| formula | functional | d_Sr-F (central atom-ligand bond) [Å] | intrinsic atomic orbital charge on the central Sr [e] | Bader charge of the central Sr atom [e] |
|---|---|---|---|---|
| gaseous SrF2 | PBE0-D3(BJ) | 2.111 | 1.93 | 1.69 |